r2SCAN+rVV10 predicts that single-layer gallium(II) sulfide on a cobalt(10-10) electrode has an unrelaxed separation energy per unit area of 0.839 J/m2, a height of the monolayer above the substrate surface of 2.09 Å, a work function Φ of the contact of 4.83 eV and a sheet-induced vacuum level shift of -0.624 eV.
r2SCAN with HSE06 band edges predicts that a HfLa electrode on a-SiO2 (remark: a learned potential made the glass; doubtful) has a p-type Schottky barrier of 6.14 eV.
r2SCAN gives Cd on BeTe(001) an interface energy of 0.243 J/m2.
r2SCAN+rVV10 gives single-layer tin selenide on a Ti3C2Cl2 electrode an unrelaxed separation energy per unit area of 0.275 J/m2, a height of the monolayer above the substrate surface of 3.37 Å, a work function Φ of the contact of 4.52 eV and a sheet-induced vacuum level shift of 0.00438 eV.
r2SCAN+rVV10 predicts that R-3c LaCuO3(01-12) on R-3 CaSnO3(10-14) (remark: this method failed a lab check: work of separation) has a W_sep of 1.44 J/m2.
r2SCAN+rVV10 with HSE06 band edges predicts that the calcium hydroxide/tungsten disulfide vdW heterojunction has a conduction band discontinuity ΔEc (positive if higher in Ca(OH)2) of 2.80 eV.
r2SCAN+rVV10 predicts that silver indium selenide (110) [I-42d] on a gallium antimonide (110) [F-43m] substrate has a W_sep of 1.10 J/m2, a shortest distance across the interface of 2.45 Å and an interface dipole (ID) of 0.340 eV.
r2SCAN+rVV10 predicts that Ir(111) on NaTaO3(001) (orthorhombic perovskite structure) (remark: this method failed a lab check: a work of adhesion's change between two substrates) has a W_sep of 1.02 J/m2, a work of adhesion (limited to the metal's work of cohesion) of 1.02 J/m2 and an equilibrium contact angle of 131 degrees.
r2SCAN+rVV10 with HSE06 band edges predicts that the ScAuSn(110) [F-43m]/barium oxide (100) [Fm-3m] heterojunction has a valence band discontinuity ΔEv (positive if higher in ScAuSn) of 2.64 eV and a conduction band discontinuity ΔEc (positive if higher in ScAuSn) of -0.433 eV.
r2SCAN+rVV10 gives strontium hydride (001) [Pnma] on an indium phosphide (110) [F-43m] substrate a W_sep of 0.831 J/m2, a shortest distance across the interface of 1.85 Å and an interface dipole (ID) of -2.25 eV.
r2SCAN+rVV10 predicts that Fm-3m BaS(100) on P63/mmc BaAgP(10-10) has a W_sep of 0.697 J/m2, a shortest distance across the interface of 2.47 Å and an interface dipole (ID) of -0.791 eV.
r2SCAN+rVV10 predicts that actinium(110) [Fm-3m] on a phosphorus pentoxide (100) [Pnma] substrate (remark: this method failed a lab check: work of separation) has a W_sep of 3.39 J/m2.